compound  symmetry  system  method  calculated electronic band gap [eV]
orthorhombic Pb₂Zr₅YSe  Amm2, No. 38  spin polarisation off  r2SCAN meta-GGA  0.00
rhombohedral YLaB₂N₄  R32, No. 155  -  r2SCAN+rVV10  2.42
monoclinic Sc₂BiSe₃Br₃  P2₁/m, No. 11  -  r2SCAN+D4  1.92
orthorhombic GeSi₂O₆  Fdd2, No. 43  -  r2SCAN meta-GGA  5.65
rhombohedral TiAlN₂  R3̄m, No. 166  -  DFT (PBE)  0.00
cubic K₂CsP  Fm3̄m, No. 225  -  HSE06 hybrid DFT  2.08
NaAlO2  Fd-3m  -  r2SCAN meta-GGA  5.57
trigonal Ge₂W₅As₂Te₁₀  P3m1, No. 156  -  HSE06 hybrid DFT  0.85